compound & symmetry & case & theory & remark & result \\
\hline
monoclinic SnSc$_{6}$Te$_{4}$S & C2/m & lattice fixed to that of Sc$_{6}$GeTe$_{4}$S & HSE06 hybrid DFT & - & calculated band gap 0.00 eV \\
rhombohedral TaCu$_{3}$S$_{3}$Te & R3m & +1% uniaxial strain parallel to [1$\bar{1}$00] & HSE06 hybrid DFT & doubtful & m$_{e}$* 1.08 mₑ \\